{"formula": "low-density a-InGaZnO4 model with ρ = 5.53 g·cm⁻³", "case": "In atom (bonded to 6 O; to 5 O without the defect; 2.79 Å from the defect) at interstitial H (charge -1; as a hydroxyl; nearest metals Zn at 2.4 Å, Ga at 2.5 Å, In at 2.5 Å, In at 2.8 Å and Ga at 3.2 Å)", "xc": "HSE06 on r²SCAN geometries", "remark": "such values missed their lab check, which had only other elements; a learned potential made the glass; metals trap two of the electrons, and in HSE06 such forms are almost never as stable as charge +1; includes a lasting rearrangement of the glass", "quadrupole coupling C_Q of ¹¹⁵In [MHz]": -294}